Computed values

(11-20) FrCrSe2 surface (space group R-3m, rhombohedral), 7.7 Å film / DFT (r2SCAN) / surface energy: 0.32 J/m2
TiVGe (space group I4/mmm), (001) surface, 13.8 Å film / DFT-LDA (remark: doubtful: it includes the strain energy of another functional's geometry) / surface energy: 1.79 J/m2
Y2Cu2Ga (space group C2/c), (010) surface, 10.8 Å film / DFT (PBEsol) / surface energy: 1.41 J/m2
(110) Ti4AuZn surface (space group P4/mmm, tetragonal), 4.2 Å film / r²SCAN+SOC (remark: doubtful: it includes the strain energy of another functional's geometry) / surface energy: 1.96 J/m2
Sc2BiSbO8 (space group Cmmm), (010) surface, 3.5 Å film / SevenNet-l3i5 (machine-learned potential) / surface energy: 0.87 J/m2
(111) Zr6In2N surface (space group Fm-3m, cubic), 20.6 Å film / optPBE-vdW (remark: doubtful: it includes the strain energy of another functional's geometry) / surface energy: 1.64 J/m2
YHf4Ru5 (space group P4/mmm), (101) surface, 12.7 Å film / N12 (remark: doubtful: it includes the strain energy of another functional's geometry) / surface energy: 2.72 J/m2
NbW3Mo6 (space group P21/m), (010) surface, 8.9 Å film / HSEsol (remark: doubtful: it includes the strain energy of another functional's geometry) / surface energy: 3.58 J/m2
(100) CrIr2Rh surface (space group I4/mmm, tetragonal), 5.7 Å film / DFT (r2SCAN) (remark: doubtful: it includes the strain energy of another functional's geometry) / surface energy: 2.86 J/m2
Nb5W2 (space group I4/mmm), (100) surface, 4.8 Å film / PET-OMat-S (machine-learned potential) / surface energy: 2.61 J/m2
(100) Cs2ZrCl4Br2 surface (space group C2/m, monoclinic), 12.8 Å film / HSEsol (remark: doubtful: it includes the strain energy of another functional's geometry) / surface energy: 0.09 J/m2
(110) Sr2SnO4 surface (space group Cmce, orthorhombic), 10.4 Å film / hybrid DFT (HSE06) / surface energy: 1.22 J/m2